Task: estimate the rev-vdW-DF2 result for SiF2(CH3)2* on Mo(110) (remark: this method missed its lab check on binding energies).
Answer: free energy of adsorption with harmonic vibrational contributions at 200 °C and 10 Pa 0.72 eV, free energy of adsorption with harmonic vibrational contributions at 300 °C and 10 Pa 0.95 eV and free energy of adsorption with harmonic vibrational contributions at 400 °C and 10 Pa 1.18 eV

Task: estimate the r²SCAN+rVV10//rev-vdW-DF2 result for NHNH* on Ru(10-11) (remark: the same calculation in rev-vdW-DF2 missed its lab check on binding energies).
Answer: free energy of adsorption with harmonic vibrational contributions at 200 °C and 10 Pa -2.32 eV, free energy of adsorption with harmonic vibrational contributions at 300 °C and 10 Pa -2.05 eV and free energy of adsorption with harmonic vibrational contributions at 400 °C and 10 Pa -1.79 eV